{"compound": "CsMnIO6", "space_group": "P21/m, No. 11", "method": "r2SCAN+U", "atomic volume [Å^3/atom]": 14.1}
{"compound": "BaV3NS4", "space_group": "Pm, No. 6", "method": "DFT (r2SCAN)", "remark": "the magnetic order is undecided", "largest site-resolved magnetic moment [μB]": 1.86, "magnetization [T]": 0.00, "magnitude of the spin polarisation P at the Fermi energy [%]": 22, "E(lowest non-FM order) − E(FM) [meV per magnetic atom]": -17}